Calculated properties

At the PBEsol level, Mg31Ru32SbP32 in Cm, no. 8 shows a calculated bandgap of 0.00 eV. At the r²SCAN+rVV10 level, Dy3AsSe2 in Immm, no. 71 shows a crystallographic density Dx of 8.46 g cm⁻³, an energy relative to competing phases of -4 meV per atom and an electronic density of states at the Fermi level N(EF) of 0.37 per eV per atom. At the HSE06 with spin-orbit coupling level, Ag3AsSe4 in I-42m shows a calculated bandgap of 0.53 eV. According to r²SCAN, HoThNi2 in Amm2, no. 38 has a cell volume per atom of 20.3 Å^3/atom. At the HSE06 level, Mg2Cr3O8 in P63mc, no. 186 shows a formation enthalpy of -2.20 eV atom⁻¹. According to r²SCAN, Ni7Zn6Ge2 in Fd-3m, no. 227 has a calculated bandgap of 0.00 eV. According to PBEsol, Y4Se3S2 in C2/m, no. 12 has a modulus of rigidity of 36 GPa and an E of 89 GPa. At the r²SCAN level, Co8Rh15TiS32 in R3m shows a modulus of rigidity of 49 GPa and an E of 127 GPa.